{"compound": "HfS2:Re (space group P-3m1) with Re substituting 11.1% of Hf, [Re_Hf] = 1.7×10²¹ cm⁻³", "system": "layered bulk, periodic dopants (q = 0), undoped r2SCAN+rVV10 cell, w/o SOC", "method": "TASK on r2SCAN+rVV10 geometries", "remark": "not checked against measurements", "majority-spin Re d level centre in the valence band, measured from the valence-band maximum [eV]": -0.13, "bottom of the majority-spin Re d level in the valence band (above the valence band edge) [eV]": -0.45, "upper bound of the majority-spin Re d resonance in the valence band relative to the VBM [eV]": 0.10, "filling of the valence-band majority-spin Re d level [%]": 100, "share on Re of the majority-spin Re d level in the valence band [%]": 43}